When the (30-31) surface plane of hexagonal CaNi3Zn2 (space group #191) (treated as non-magnetic) is calculated with DFT (r2SCAN), the specific surface energy is 1.5 J/m2.
When the (21-30) surface plane of hexagonal Co6Si2B (space group #189) is calculated with DFT (r2SCAN), the specific surface energy is 2.4 J/m2.
When the (103) surface of tetragonal Fe2B (space group I4/mcm) is calculated with DFT (r2SCAN), the specific surface energy is 2.9 J/m2.
We ran DFT (r2SCAN) on the (210) surface of Zr2MoIn (space group Fm-3m) and found that its specific surface energy is 1.9 J/m2.
We ran DFT (r2SCAN) on the (001) surface plane of tetragonal V4Zn (space group #139) and found that its specific surface energy is 1.8 J/m2.
We ran DFT (r2SCAN) on the (010) surface of ZrMoO5 (space group C2/c) and found that its specific surface energy is 0.5 J/m2.
We ran DFT (r2SCAN) on the (151) surface plane of orthorhombic Zr2ZnIn3 (space group #65) and found that its specific surface energy is 1.3 J/m2.
When the (103) surface plane of MoSi2-type Ti2Zn is calculated with DFT (r2SCAN), the specific surface energy is 2.0 J/m2.